Relaxed structures from a DFT study of Sc on Ga's site next to a vacancy of Ga in GaN (P63mc)

They can include metastable forms, forms that only their symmetry keeps from distorting, and reference structures, such as a clean host or a free molecule. Many lattices were held, and may come from another functional. Learned potentials proposed many of the starting structures, and made any amorphous part.

A supercell with the defect (76 Ga, 78 N and 1 Sc atoms, net moment 1 μB), relaxed in HSE06:
155
Lattice="11.1438 -2.7574 5.1846 -1.592 -8.2721 10.3692 6.3679 -5.5148 -10.3692" pbc="T T T"
N 7.953 -6.567 -8.448
Ga 6.351 -7.387 -7.772
N 6.363 -7.357 -5.821
N 9.547 -7.358 -5.825
N 12.722 -7.351 -5.825
N 4.757 -4.603 -5.821
Ga 6.373 -9.19 -5.193
Ga 4.772 -6.43 -5.187
Ga 7.955 -6.432 -5.179
Ga 11.13 -6.432 -5.185
N 6.374 -9.194 -3.242
N 9.556 -9.191 -3.233
N 12.732 -9.192 -3.23
N 15.914 -9.198 -3.219
N 4.776 -6.441 -3.228
N 7.954 -6.443 -3.223
N 11.129 -6.434 -3.232
N 3.182 -3.681 -3.231
N 6.357 -3.674 -3.231
Ga 4.782 -10.113 -2.632
Ga 7.965 -10.104 -2.603
Ga 11.144 -10.112 -2.594
Ga 14.322 -10.11 -2.589
Ga 6.366 -7.358 -2.59
Ga 9.545 -7.353 -2.592
Ga 12.715 -7.355 -2.586
Ga 15.91 -7.323 -2.62
Ga 4.776 -4.6 -2.597
Ga 7.95 -4.597 -2.609
N 6.609 -13.006 -0.692
N 7.975 -10.092 -0.651
N 4.777 -9.867 -0.711
N 3.205 -1.864 -0.652
N 11.148 -10.111 -0.638
N 14.325 -10.113 -0.637
N 12.728 -7.355 -0.635
N 3.177 -7.346 -0.637
N 6.376 -7.35 -0.635
N 9.554 -7.346 -0.638
N 4.783 -4.607 -0.64
N 7.959 -4.594 -0.648
N 11.145 -4.596 -0.641
Ga 8.045 -11.898 0.009
Ga 11.167 -11.947 0.002
Ga 14.329 -11.947 -0.008
Ga 6.414 -9.179 0.036
Ga 9.57 -9.176 0.002
Ga 12.739 -9.19 0.002
Ga 4.779 -6.441 0.002
Ga 7.965 -6.425 0
Ga 11.145 -6.432 0
Ga 14.326 -6.44 -0.002
Ga 3.196 -3.699 0
Ga 6.37 -3.679 -0.004
Ga 9.55 -3.682 -0.015
Ga 1.591 -1.017 0.008
N 14.333 -11.951 1.944
N 8.073 -11.878 1.923
N 9.553 -3.681 1.938
N 9.551 -14.705 1.953
N 4.674 -11.892 1.965
N 11.175 -11.946 1.955
N 3.157 -9.162 1.967
N 6.375 -9.189 1.968
N 9.572 -9.166 1.954
N 12.741 -9.191 1.956
N 1.585 -6.43 1.955
N 4.78 -6.44 1.955
N 7.961 -6.43 1.955
N 11.148 -6.429 1.953
N 3.198 -3.704 1.952
N 6.373 -3.675 1.953
Sc 6.327 -12.845 2.495
Ga 9.584 -12.86 2.593
Ga 12.75 -12.869 2.593
Ga 4.746 -10.121 2.565
Ga 7.987 -10.081 2.601
Ga 11.15 -10.107 2.592
Ga 14.33 -10.113 2.593
Ga 6.37 -7.354 2.597
Ga 12.737 -7.353 2.591
Ga 3.179 -7.339 2.598
Ga 9.557 -7.34 2.594
Ga 1.591 -4.596 2.588
Ga 4.788 -4.606 2.593
Ga 7.962 -4.594 2.592
Ga 11.141 -4.596 2.58
Ga 3.192 -1.87 2.591
Ga 6.368 -1.837 2.59
N 14.113 -15.747 4.47
N 9.552 -12.866 4.547
N 12.73 -12.863 4.549
N 4.77 -10.095 4.548
N 11.141 -10.108 4.547
N 6.367 -7.353 4.549
N 9.547 -7.357 4.547
N 12.735 -7.353 4.546
N 3.184 -7.345 4.549
N 1.595 -4.593 4.542
N 4.78 -4.596 4.546
N 7.956 -4.605 4.548
N 11.132 -4.613 4.532
N 6.364 -12.869 4.601
N 1.59 -10.111 4.553
N 7.96 -10.108 4.552
Ga 12.697 -14.675 5.22
Ga 7.952 -11.95 5.192
Ga 4.762 -11.944 5.168
Ga 11.133 -11.942 5.189
Ga 14.284 -11.934 5.222
Ga 3.185 -9.188 5.181
Ga 6.359 -9.195 5.181
Ga 9.548 -9.193 5.189
Ga 12.729 -9.187 5.188
Ga 11.138 -6.452 5.187
Ga 1.596 -6.429 5.178
Ga 4.778 -6.433 5.183
Ga 7.955 -6.442 5.188
Ga 3.188 -3.677 5.183
Ga 6.368 -3.675 5.186
Ga 9.56 -3.72 5.218
N 12.692 -14.699 7.15
N 7.959 -11.948 7.148
N 11.136 -11.946 7.142
N 3.181 -9.189 7.137
N 6.365 -9.194 7.14
N 9.545 -9.199 7.142
N 11.128 -6.461 7.138
N 1.598 -6.429 7.132
N 4.778 -6.433 7.135
N 7.957 -6.436 7.141
Ga 0.009 -7.357 7.745
Ga 9.547 -12.869 7.775
Ga 12.728 -12.865 7.787
Ga 1.597 -10.118 7.766
Ga 4.771 -10.114 7.771
Ga 7.954 -10.114 7.776
Ga 11.14 -10.11 7.777
Ga 3.191 -7.355 7.767
Ga 6.366 -7.356 7.771
Ga 9.541 -7.366 7.778
N 4.777 -10.113 9.728
N 7.961 -10.11 9.735
N 11.145 -10.11 9.735
N 3.217 -7.359 9.718
N 6.376 -7.355 9.724
N 9.553 -7.358 9.736
Ga 11.144 -11.953 10.363
Ga 3.188 -9.195 10.367
Ga 6.364 -9.19 10.358
Ga 9.554 -9.194 10.36
N 11.144 -11.953 12.317
N 6.367 -9.187 12.312
N 9.558 -9.197 12.339
Ga 7.959 -10.113 12.917
